DFT results

amorphous HfO₂ with 6.7×10¹⁴ OH/cm², reaction MoO2Cl2 → MoO2Cl* + Cl* at a full inhibitor layer of trimethoxy(propyl)silane (bound by Si(nPr)(OMe)3 + H* → SiC5H13O2* + CH4O; 2.5 per nm²), less one molecule per cell,, 1.19 nm² cell, gas at 10 Pa
functional: transition-state theory on r2SCAN+rVV10
remark: not checked against measurements; from a constrained structure, not a true saddle; one patch of a glass that a learned potential made; with estimated vibrations
base-10 logarithm of the Arrhenius A factor for reaction from the adsorbed precursor state in s⁻¹ at 400 °C: 12.5
log k (base 10, k in s⁻¹) for the surface reaction from the adsorbed state at 400 °C: 9.5

the gas-phase dissociative ionization e⁻ + ZnCl2(thf) → ZnCl(thf) + Cl⁺ + 2 e⁻, thf: tetrahydrofuran
functional: ωB97M-V//ωB97X-D3(BJ)
remark: not checked against measurements
0 K thermochemical threshold energy: 17.65 eV

4H-carborundum, Ni(C), on the 2a site with 4 Si neighbours at a mean 1.89 Å
functional: DD-RSH-CAM
remark: less sure for a partly filled d or f shell; this method missed its lab check
(+2/+1) level relative to the valence band maximum: 1.72 eV
(+2/+1) level's depth below the conduction band minimum: 1.61 eV
(+1/0) level relative to the valence band maximum: 2.10 eV
(+1/0) level's depth below the conduction band minimum: 1.24 eV
(0/-1) level relative to the valence band maximum: 2.89 eV
(0/-1) level's depth below the conduction band minimum: 0.45 eV

initially bare NiSi(010), in the setting Pnma, whose b is the shortest axis, after adsorbing 0.9 Br per nm², reaction 1/2 Br2(g) → Br(surface), 1.13 nm² cell
functional: rev-vdW-DF2//r2SCAN+rVV10
remark: not checked against measurements; the starting surface has a lower form
mean energy of reaction for building up this coverage from zero: -1.99 eV

F atom elimination from TiF₂(NH₂) upon gas-phase electron capture to leave the TiF(NH₂)⁻ anion
functional: PBE0-D3(BJ)//ωB97X-D3(BJ)
remark: not checked against measurements
0 K thermochemical threshold energy: 5.82 eV

aqueous half-reaction [Cu(OH)2(H2O)3] + e⁻ ⇌ [Cu(OH)2]⁻ + 3 H2O
functional: r2SCAN-D4/SMD//B3LYP-D4 with no outer waters and a literature proton hydration energy
remark: the same calculation in ωB97M-V/SMD missed its lab check; the method's mean absolute error on like measurements is 0.26 V
standard reduction potential on the SHE scale: 0.17 V

O-vacancy defect with 2 added H near the interface of amorphous SiO₂ on amorphous InGaZnO₄, model 2, 0.5 Å into the amorphous InGaZnO4 from interface 2
functional: HSE06
remark: one site in one model; the defect moves or rebonds away from this site; a lower structure may be missing; the passivant doesn't stay bonded at the defect; a nearby site is lower; a lower state of another sort isn't counted; includes a wider rearrangement of the stack; an unsure charge correction; not checked against measurements
reaction energy of passivation with H₂ as the atomic reservoir, E_F at midgap of amorphous InGaZnO₄ (negative if exothermic): -2.55 eV

*CH₃N(CH₃)CH₂CNCH₃ → *CH₃NCCH₂ + *N(CH₃)₂ on the Si-terminated (111) facet of CoSi₂
functional: optB88-vdW//rev-vdW-DF2
remark: not checked against measurements
energy of reaction with all species adsorbed separately: -0.34 eV

gaseous WF5(OtBu), name: (tert-butoxo)pentafluorotungsten
functional: ωB97M-V//ωB97X-D3(BJ)
remark: the ion is at best metastable
energy of the relaxed cation relative to the cation at the neutral geometry: -1.28 eV

zb-GaN supercell whose cation sublattice is 8.33% beryllium and whose anion sublattice is 8.33% oxygen, stress-free, one quasi-random Ga44Be4N44O4 cell
functional: HSE06 on r2SCAN+rVV10 geometries
remark: not checked against measurements
valence band offset relative to the wurtzite phase (anion-aligned): 0.02 eV
CBM relative to wurtzite CBM (aligned at the anions): -0.16 eV

3-atom Cu nanocluster on β-Si₃N₄(101̄0) whose surface holds 4.5 NH₂ and 4.5 NH per nm², lowest form found, unreacted with the surface
functional: r2SCAN+rVV10
remark: this method missed its lab check; may include a change of the surface itself
energy gain per atom on clustering of isolated adatoms (positive if clustering is favorable): 1.04 eV

amorphous InGaZnO₄ quenched at 3 K/ps, O atom (bonded to 1 In, 1 Ga and 1 Zn; 3.30 Å from the defect) at an O vacancy holding one H (charge -1; as H on metal; the missing O was bonded to 2 In, 1 Ga and 1 Zn; nearest metals In at 1.3 Å, In at 2.1 Å, Ga at 2.3 Å, Zn at 2.7 Å and Ga at 3.4 Å)
functional: r2SCAN
remark: such values missed their lab check; a learned potential made the glass; metals trap two of the electrons, and in HSE06 such forms are almost never as stable as charge +1
¹⁷O quadrupole coupling constant (C_Q): 4.40 MHz
quadrupolar asymmetry parameter η_Q: 0.22

oxygen vacancy near the Al₂O₃/GaN(0001) interface, 1.7 Å into the amorphous Al2O3 from interface 2, the N face, (000-1), of GaN against Al2O3, at a site bonded to 3 Al
functional: r2SCAN
remark: one site in one model; the defect moves or rebonds away from this site; a lower structure may be missing; the same calculation in HSE06 missed its lab check
effective correlation energy U_eff at charge state +1: -0.78 eV

the aqueous cleavage of the Si-O bond of Si(OH)3-OSiH3 (a cluster model of SiO2) by water (helped by acetic acid), 3 further explicit waters, etchant at 1 mol/L, associative path
functional: ωB97M-V/C-PCM//B3LYP-D4
remark: this method missed its lab check
fourth transition-state free energy with respect to infinitely separated reactants (silicon–oxygen bond cleavage, 25 °C): 73.8 kJ/mol
relative Gibbs energy of the post-reaction complex (25 °C, separated reactants as zero): 31.4 kJ/mol

HfO₂ (polar orthorhombic, Pca2_1) co-doped with Gd on 6.25% and Ce on 3.12% of cation sites, with charge-compensating vacancies on 1.56% of the O sublattice, stress-free, one quasi-random Hf29Gd2CeO63 cell
functional: r2SCAN+rVV10
remark: not checked against measurements
unit-cell dimension a: 5.257 Å
b lattice parameter: 5.051 Å
c-axis length: 5.090 Å

breaking of the Si-N bond by H₂PO₄⁻(aq) in SiN_x modeled as the cluster Si(NHSiH₃)₂(OH)-NHSiH₃, 3 further explicit waters, etchant at 1 mol/L, associative path
functional: ωB97M-V/SMD//B3LYP-D4
remark: this method missed its lab check
Gibbs energy change ΔG for forming the prereaction complex from the separated reactants at 25 °C: 13.9 kJ/mol
ΔG‡(TS1) vs. separated reactants (Si–O formation + H transfer, 25 °C): 53.3 kJ/mol
ΔG of the first intermediate (adduct) vs. separated reactants at 25 °C: 31.6 kJ/mol
Gibbs free energy of the second intermediate (adduct) relative to the separated reactants at 25 °C: 20.9 kJ/mol
Gibbs free energy change ΔG on going from the separated reactants to the second TS (Si–N scission) at 25 °C: 27.0 kJ/mol
relative Gibbs energy of the post-reaction complex (25 °C, separated reactants as zero): -30.7 kJ/mol